Simulation summary

| Crystal | Case | Functional | Remark | Result |
|---|---|---|---|---|
| hydroxylated monoclinic ZrO2 (-111) with a bridging OH density of 4.5 nm⁻² | reaction O-Zr(OtBu)3* + H2O → O-Zr(OH)(OtBu)2* + tBuOH (co-reactant's ligand exchange; following O-H* + Zr(OtBu)4 → O-Zr(OtBu)3* + tBuOH; the grafted Zr is bonded to two O of the surface), in-plane supercell area of 1.33 nm² | HSE06-D3(BJ)//r2SCAN+rVV10 | - | lowest unoccupied eigenvalue of the final-state slab (E_vac = 0, any gas-phase product removed) -1.23 eV |
| amorphous In-Ga-Zn-O (In:Ga:Zn = 1:1:4) | In atom (bonded to 5 O at 2.05 to 2.26 Å), non-defective cell, melt-quench realization 5 | r²SCAN | such values missed their lab check, which had only other elements; a learned potential made the glass; the sign means little, as η is near 1 | nuclear quadrupole interaction constant C_Q(¹¹⁵In) -138 MHz; EFG asymmetry parameter η 0.94 |
| one Ne atom on free-standing pristine monolayer InSe | - | transition-state theory on HSE06-D3(BJ) on r2SCAN+rVV10 geometries | not checked against measurements; rough, by a factor of ten or more; no tunnelling | log10 of the through-sheet barrier-crossing rate (s⁻¹ per pore, from the gas phase at 1 bar, 25 °C) -35.3; log10 of the through-sheet barrier-crossing rate (s⁻¹ per pore, from the gas phase at 1 bar, 400 °C) -12.2 |
| alpha-aluminum(III) oxide | Re-on-Al substitution, charge +2, spin 1, about C1 symmetry, nucleus: O with 1 Re at 1.88 Å and 3 Al at 1.89 to 2.12 Å, 1.88 Å from the atom with the most spin | r2SCAN on HSE06 geometries | - | C_Q(¹⁷O) -2.32 MHz; site spin magnetisation (Voronoi-cell integration) 0.085 electrons |